DFT results

At the DFT (r2SCAN) level, a slab model of the (110) surface of MnNi₂Al₃ (approximately 8 Å thick, with Ga on the outermost Al sites) shows a density of states within about 0.2 eV of the Fermi level of 0.443 states/eV per atom, a spin polarisation near the Fermi level of -6.77 % and a largest spin moment on one atom of 3.845 μB.

According to DFT (r2SCAN), a Pd atom occupying a Zn lattice site in chalcopyrite ZnSnAs₂ in No. 122 (sublattice concentration 1/8) has a lattice constant a of 5.861 Å, a lattice constant c of 11.79 Å, a mean distance from the doped site to its 4 nearest neighbours of 2.431 Å and a change in volume per atom of 0.028 %.

At the rev-vdW-DF2 level, ordered Hf₀.₇₅Ti₀.₂₅SSe in No. 8 (remark: doubtful: it includes the strain energy of another functional's geometry) shows a formation energy of -1.46 eV/atom.

At the hybrid DFT (HSE06) level, the (100) Sc₂ZrIn surface in No. 139 (13.1 Å thick) (remark: doubtful: it includes the strain energy of another functional's geometry) shows a surface energy of 1.44 J/m2.

According to hybrid DFT (HSE06), the neutral Al vacancy (12-fold site) in CoAl₆Si₂ in No. 157 (27-atom simulation cell) has a density of states within about 0.4 eV of the Fermi level of 0.262 states/eV per atom.

According to hybrid DFT (HSE06), the (100) RhPd₂Cu₅ surface in No. 139 (3.8 Å thick) has a work function of 4.66 eV.

According to SevenNet-0 (machine-learned potential), MgCr5Se8 in F-43m has a volume of 21.9 Å³/atom.

At the MVS level, the neutral Ta vacancy (3-fold site) in ordered Ta₀.₅Nb₀.₅C in No. 157 (36-atom simulation cell) shows a density of states within about 0.4 eV of the Fermi level of 0.379 states/eV per atom.

At the DFT (r2SCAN) level, Cl substituting for Se (site 2 of 3) in Cd8SSe3Te4 in P3m1 (1 in 9) shows a computed gap between filled and empty levels of 0.000 eV.

According to DFT-PBEsol, a Sc atom occupying a Zr lattice site in YZr₂Zn₉ in No. 12 (sublattice concentration 1/6) has a density of states within about 0.4 eV of the Fermi level of 0.664 states/eV per atom.

At the PBEsol+SOC level, the (112̄0) NaTbS₂ surface in No. 166 (4.0 Å thick) shows a surface energy of 0.74 J/m2.

According to DFT-PBEsol, a Sn atom occupying a Si lattice site in LiSr₂SiO₄F in No. 11 (sublattice concentration 1/4) has a mean distance from the doped site to its 4 nearest neighbours of 1.968 Å and a change in volume per atom of 4.061 %.

At the hybrid DFT (HSE06) level, ordered Sc₀.₂In₀.₆Al₀.₂N in No. 44 shows a volume of 14.1 Å³/atom.

At the SOGGA level, neutral O at an interstitial site in SrAuAs in No. 187 (relative to the pure elements, supercell of 36 atoms) (remark: doubtful: it includes the strain energy of another functional's geometry) shows a formation energy of -2.37 eV.

At the DFT-PBEsol level, the (010) NiB surface in No. 62 (8.9 Å thick) shows a work function of 5.43 eV.

At the PBE0 level, ferroelectric LiNbO₃ shows a computed widest gap near the Fermi level of 5.892 eV and a computed gap between filled and empty levels of 5.892 eV. In experiments on it, the band gap is 4.0 eV (approximate value).